Calculated properties

DFT-r2SCAN gives B(Al) in ordered Ga₀.₂₅Al₀.₇₅P in P-43m (ordered phase of the alloy) a Bader charge of the B atom (defect charge 0) of 0.56 e.